a free-standing (001) film of 6 cation layers cut from monoclinic (P21/c) HfO2, at -3% biaxial strain, bare by one-shot HSE06 on r2SCAN+rVV10 orbitals and geometries (remark: not checked against measurements) → γ_surf (mean of both faces, relative to the equally strained crystal) 1.46 J/m², excess energy over the strain-free bulk monoclinic polymorph (P21/c) 464.9 meV per cation, energy of the equally strained parent crystal relative to the unstrained bulk monoclinic (P21/c) phase 88.6 meV per cation